Simulation summary

## Y$_{2}$C$_{3}$N$_{6}$ [C2/m]
SG4 results
CBM effective mass: 0.80 m0

## PdSiS3 [C2/m]
rVV10 results
CBM effective mass: 0.49 m0

## LiYRhBi [F-43m]
LDA results
CBM effective mass: 0.60 m0

## Cs$_{2}$KNaOI$_{2}$ [Immm]
r2SCAN+D3(BJ) results
CBM effective mass: 0.38 m0

## LiH2I [Pmmn]
BEEF-vdW results
CBM effective mass: 0.41 m0

## Ag$_{3}$NbS$_{4}$ [P-43m]
GGA-PBEsol results
remark: doubtful
CBM effective mass: 1.34 m0

## Cs$_{3}$PS$_{4}$ [I-43m]
TASK results
CBM effective mass: 1.12 m0

## Pb$_{7}$S$_{5}$Se$_{2}$ [R3m]
GAM results
CBM effective mass: 0.62 m0